First-principles data

B₈N₃P₄As (space group Pmm2)
functional: r2SCAN+D4
formation energy: -0.29 eV/atom